Computed values

Task: estimate the r²SCAN+rVV10 result for WOI3 (P42/mnm).
Answer: formation energy -0.78 eV per atom

Task: estimate the r2SCAN result for LiRhTl2 (Fm-3m).
Answer: formation energy -0.14 eV per atom

Task: estimate the r2SCAN result for RbCoO3 (P63/mmc).
Answer: formation energy -1.19 eV per atom

Task: estimate the r2SCAN result for Li4RuO4 (C2/m).
Answer: formation energy -1.81 eV per atom